the abstraction reaction Ta(CH3)3Cl2 + CF3 → Ta(CH2)(CH3)2Cl2 + CHF3 in the gas phase was studied in PBE0-D3(BJ)//ωB97X-D3(BJ) (remark: the same calculation in ωB97M-V missed its lab check on transition metals' reaction enthalpies), where its enthalpy of reaction at 298 K equals -32.7 kJ mol⁻¹.